First-principles data

Within MACE-MPA-0 (machine-learned potential), KNa3Te2O6 (space group P-3) (remark: doubtful: the cell and its end members may not have kept one structure) is found to have an alloy formation enthalpy from the P-3 parent compounds K2TeO3 and Na2TeO3 of 19.87 meV atom⁻¹.